First-principles data

Within PET-OMat-S (machine-learned potential), AgCu2 (I4/mmm, tetragonal) is found to have an elastic constant C44 of 60.87 GPa, a Poisson's ratio (Hill average) of 0.374, a longitudinal speed of sound in a polycrystal of 4.148 km/s, a transverse speed of sound in a polycrystal of 1.858 km/s and an elastic Debye temperature of 260.0 K. Within PET-OMat-S (machine-learned potential), AuGa2InP4 (P-42m, tetragonal) is found to have an elastic constant C44 of 33.82 GPa, a Poisson's ratio (Hill average) of 0.352, a longitudinal speed of sound in a polycrystal of 4.354 km/s, a transverse speed of sound in a polycrystal of 2.081 km/s and an elastic Debye temperature of 247.5 K. Ta5V2 (I4/mmm, tetragonal) was studied in MACE-MPA-0 (machine-learned potential), where its elastic constant C44 equals 5.99 GPa and its Poisson's ratio (Hill average) equals 0.450. Within PET-OMAD-S (machine-learned potential), ordered Cd0.5Zn0.5S (P4/mmm, tetragonal) (in the CdZnSe2 lattice) is found to have an elastic constant C44 of 34.82 GPa, a Poisson's ratio (Hill average) of 0.272, a longitudinal speed of sound in a polycrystal of 3.977 km/s, a transverse speed of sound in a polycrystal of 2.224 km/s and an elastic Debye temperature of 269.3 K.